When the reaction SiH(NMe2)3 → Si(NMe2)3* + H* (SiH(NMe2)3 = tris(dimethylamino)silane) at a full inhibitor layer of (dimethylamino)trimethylsilane (bound by SiMe3(NMe2) → SiC5H14N* + ½ H2; 2.0 per nm²) on clean W(110) (cell footprint 1.48 nm²) is calculated with optB88-vdW//r2SCAN+rVV10 (remark: not checked against measurements; a product has no bond to the surface, and might desorb; other bonds change too), the reaction energy before product desorption, relative to the separated reactants is -2.13 eV.
When 4H-SiC (P63mc) with P on 6.25% of the C sites (3.0×10²¹ cm⁻³) (periodic array of neutral dopants, site beside 4 Si (hexagonal), at the undoped r2SCAN lattice, site symmetry 3m, no spin-orbit coupling) is calculated with HSE06 on r2SCAN geometries (remark: not checked against measurements; another form is close in energy, and other methods may prefer it; its carriers are neither clearly free nor bound), the doping-induced shift of the lowest VBM-derived level is -0.439 eV, the SW of the lowest VBM sublevel is 32 %, the doping-induced shift of the second-lowest sublevel of the split valence band edge is 0.356 eV and the spectral weight in the next-to-lowest level arising from valence band edge splitting is 62 %.
We ran rev-vdW-DF2 on r2SCAN+rVV10 geometries on one CO2 molecule in amorphous Si4O5N2 (at one cell's bottleneck, in a ring of 6 Si, 1 N and 5 O atoms, centred 1.97 Å from the nearest atom of the undisturbed glass, closest contact C to O 2.43 Å) (remark: not checked against measurements; a learned potential made the glass; for the intact gas, which may also react with the glass) and found that its ETS − E_gas for permeation (TS: highest point of the easiest path through the glass, gas: free-gas reference state) is 1.54 eV and its bottleneck energy of the easiest diffusion path through the glass, relative to the most stable site is 1.96 eV.
We ran LAK ΔSCF on r2SCAN geometries on an N atom (bonded to 1 N at 1.38 Å and 3 Ti at 2.10 to 2.25 Å; bonded to the added N; in the electrode's outer plane) at interstitial N (1.2 Å outside the electrode's outer plane) in a stack of TiN(001)/a-HfO2/TiN(001) stack with 5.2 extra O atoms per nm² (remark: atoms' shifts narrowly missed their lab check; one small model of the interface; the stack has a lower, rebuilt form; includes a wider rearrangement of the stack) and found that its N 1s CEBE (zero at EF, scale calibrated to one measured line) is 397.75 eV and its N 1s BE shift vs. the mean BE inside the defect-free electrode is 0.51 eV.
We ran transition-state theory on ωB97M-V//r2SCAN+rVV10 on the reaction Ru(tmm)(CO)3 → Ru(tmm)(CO)2* + CO (Ru(tmm)(CO)3 = tricarbonyl(trimethylenemethane)ruthenium) at a full inhibitor layer of butanal (bound by butanal + H* → C4H9O*; 3.0 per nm²), less one molecule per cell, on hydroxylated m-ZrO2(-111) with 4.5 bridging OH/nm² (cell footprint 1.33 nm², gas pressure set to 10 Pa) (remark: not checked against measurements; with estimated vibrations) and found that its Arrhenius Ea of the reaction from the adsorbed state at 250 °C is 1.93 eV, its log10[k(250 °C)/s⁻¹] for the adsorbed precursor state reacting is -5.5, its log10(k_rev/s⁻¹) at 250 °C is 10.1 and its log10 of the reactive sticking probability at 250 °C is -13.9.
When an In atom (bonded to 5 O and 1 H; to 6 O without the defect; 1.88 Å from the defect) at interstitial H (charge -1; as H on metal; nearest metals Zn at 1.8 Å, In at 1.9 Å, Zn at 2.5 Å, In at 2.7 Å and Ga at 3.3 Å) in amorphous indium gallium zinc oxide with an atomic ratio of In:Ga:Zn = 3:1:2 is calculated with r²SCAN (remark: not checked against measurements; a learned potential made the glass; usually not the lowest form at this charge; includes a lasting rearrangement of the glass; without the cell's charged background, about 0.2 eV higher per unit of positive charge; with the core hole its sign may differ), the initial-state indium 1s core-electron binding energy minus its mean value in the film without defects is -0.11 eV and the initial-state chemical shift of the In 1s XPS binding energy from the same atom's defect-free value is 0.14 eV.
When the Si–N bond-breaking reaction between HF and Si(OH)2-NH in the Si3N4 model ring Si(OH)2NH(SiH2NH) under aqueous conditions (extra explicit H2O: 3, etchant: 1 mol/L, pathway: direct, no adduct) is calculated with DLPNO-CCSD(T)/CBS//B3LYP-D4 plus ωB97M-V/SMD solvation (remark: this method missed its lab check; ωB97M-V's Si-N barriers are far below those from measured etch rates), the effective activation Gibbs energy at 25 °C (maximum rise above the lowest preceding minimum, reactants and off-path minima included) is 56.9 kJ mol⁻¹ and the per-bond log10 TST rate (rate in s⁻¹) for 1 M etchant at T = 25 °C is 2.8.
When a single Ti atom adsorbed on free-standing puckered GeS monolayer is calculated with HSE (remark: the same atoms are lower as another defect; not checked against measurements), the binding energy of the free neutral atom to the sheet (positive if bound) is 2.96 eV.